{"compound": "K2Ba2US6", "space_group": "C2/m", "method": "r²SCAN+rVV10", "centroid of the occupied U 5f PDOS (E_VBM = 0) [eV]": -0.98, "number of electrons in occupied 3p states per S atom": 4.9, "centroid of the occupied S 3p PDOS (E_VBM = 0) [eV]": -1.32}